Calculated properties

We ran rev-vdW-DF2 on Al(CH3)3 adsorbed on Mo(110) precovered with 7.1 CH3 per nm² (1.12 nm² cell) (remark: this method missed its lab check on clean surfaces; an adsorbed state may be short-lived; it binds differently on the clean surface) and found that its shift in adsorption energy vs. the clean surface (positive if weaker) is 1.30 eV.
We ran rev-vdW-DF2 on Ru(CH3C(O)CHC(CH2)O)(acac)2 adsorbed on Ru(0001) precovered with 15.7 Si per nm² (1.59 nm² cell, acac: acetylacetonate) (remark: this method missed its lab check on clean surfaces; close to its periodic image, so may depend on the cell's size; the search may have missed a lower arrangement of the layer; it binds differently on the clean surface) and found that its shift in adsorption energy vs. the clean surface (positive if weaker) is 1.24 eV.